Calculated properties

Cs$_3$CrF$_6$ [Fm$\bar{3}$m, no. 225]; r2SCAN+rVV10; electron effective mass 1.75 m_e
VTe$_2$H [R3m, no. 160], free-standing 2D crystal, 1-layer; r2SCAN+D3(BJ); electron effective mass 0.59 m_e
CuSe$_2$Cl [P2$_1$/c, no. 14], free-standing 2D crystal, 5 monolayers; DFT (LDA); electron effective mass 1.00 m_e
CdSiP2 [I-42d]; DFT-r2SCAN; electron effective mass 0.34 m_e
InGa$_2$Al$_3$P$_6$ [C2, no. 5]; DFT-HSE06; electron effective mass 0.37 m_e
BaTa$_2$S$_6$ [C2/m, no. 12]; optB88-vdW; electron effective mass 0.72 m_e
ThSe$_2$Cl$_2$ [C2/m, no. 12], free-standing 2D crystal, 3 monolayers; r2SCAN+D3(BJ); electron effective mass 1.45 m_e
Cu$_2$ZrS$_3$ [C2/m, no. 12]; HISS; electron effective mass 0.85 m_e
Rb3BiS4 [I-43m]; revTPSS; electron effective mass 1.03 m_e
corundum-type Mg$_4$Nb$_2$O$_9$; DFT-r2SCAN; electron effective mass 1.47 m_e
TlHF$_2$ [C2/m, no. 12]; optPBE-vdW; electron effective mass 0.58 m_e
Pt4Ag2Se3S3 [P3m1]; TPSS (remark: doubtful: the gap is so narrow that the bands may be inverted); electron effective mass 0.16 m_e
SrCaSe$_2$S$_2$ [Pnc2, no. 30]; DFT-r2SCAN; electron effective mass 0.48 m_e
KNaTa2O6 [P4/mmm]; rMGGAC; electron effective mass 0.42 m_e
SrGeF [C2/m, no. 12]; DFT (LDA); electron effective mass 0.06 m_e
Be$_6$NiO$_8$ [Fm$\bar{3}$m, no. 225]; DFT-PBEsol; electron effective mass 0.83 m_e
CaNbO4 [P-1]; DFT-r2SCAN (remark: doubtful); electron effective mass 2.33 m_e
MgLi$_2$SiSe$_4$ [I$\bar{4}$2m, no. 121]; DFT-HSE06; electron effective mass 0.25 m_e
KPb2C2O6F [P63/mmc]; rVV10; electron effective mass 0.57 m_e
Sc2CrH6 [Fm-3m]; DFT-PBEsol; electron effective mass 0.57 m_e
LuScTa$_2$O$_8$ [P2, no. 3]; DFT (LDA) (remark: doubtful); electron effective mass 1.71 m_e
BSe [Fmm2], sheet, 3 layers; HSE06+D3 (remark: doubtful); electron effective mass 0.30 m_e
K$_3$AgF$_4$ [P6$_3$/mmc, no. 194]; DFT-r2SCAN; electron effective mass 0.55 m_e
BaSrBi$_4$O$_{12}$ [C2/m, no. 12]; DFT-PBEsol; electron effective mass 0.41 m_e
LaTaN$_2$O [Pbcm, no. 57]; DFT-r2SCAN; electron effective mass 0.69 m_e
Cu$_3$InP$_2$O$_8$ [C2/m, no. 12]; DFT-r2SCAN; electron effective mass 0.57 m_e
Ba2ScBiO6 [R-3]; DFT-PBEsol; electron effective mass 0.54 m_e
La$_2$YLuO$_4$Te$_2$ [Amm2, no. 38]; r2SCAN+rVV10; electron effective mass 3.77 m_e
CdZn$_4$S$_3$Te$_2$ [Imm2, no. 44]; DFT (LDA); electron effective mass 0.11 m_e
Mg2NiS4 [Cmmm]; DFT-r2SCAN; electron effective mass 0.41 m_e
SnS$_2$ (tin(IV) sulfide) [R$\bar{3}$m, no. 166]; PBEsol+D3(BJ); electron effective mass 0.55 m_e
ScIn$_2$AlN$_4$ [I$\bar{4}$, no. 82]; DFT-PBEsol; electron effective mass 0.32 m_e